defect complex V_O + 2 F near the heterointerface of an amorphous HfO2 film on amorphous SiO2, 0.8 Å into the amorphous SiO2 from interface 1 by HISS (remark: one site in one model; a nearby site is lower; a lower state of another sort isn't counted; not checked against measurements) => total detachment energy of 2 F to free atoms, Fermi level at the valence band edge of amorphous HfO2 4.11 eV